Calculated properties

[HISS] L12 CdPt₃, in the unit cell of Pt₃Ag: calculated band gap = 0.0 eV
[Hartree-Fock] Zn₃BeTe₄ [No. 215], (111) biaxial strain, ε = -0.75%: calculated band gap = 8.1 eV
[DFT (LDA)] VRbF₆ [No. 166]: calculated band gap = 3.0 eV
[DFT (LDA)] Al₅P₃BiSb [No. 160]: calculated band gap = 0.0 eV
[r2SCANh] Mg₃BN₃ [No. 123], under uniaxial strain of -1% in the [001] direction: calculated band gap = 1.2 eV
[hybrid DFT (HSE06)] B1 AlN: calculated band gap = 6.1 eV; vs lab value: AlN (wurtzite, P63mc): band gap 6.2 eV (298 K)
[HSEsol] Cu₂W [No. 139], in the unit cell of TaCu₂: calculated band gap = 0.0 eV
[DFT (LDA)] Ru₂WGe [No. 123]: calculated band gap = 0.0 eV
[DFT-PBEsol] HfLa₄ [No. 166], under 2 GPa: calculated band gap = 0.0 eV
[PBEsol0] Ge₂SeTe [No. 160]: calculated band gap = 0.9 eV
[evGW0@r2SCAN] ZnCd₃Se₃Te [No. 6]: calculated band gap = 1.8 eV
[hybrid DFT (HSE06)] Au₂MgBa [No. 166]: calculated band gap = 0.0 eV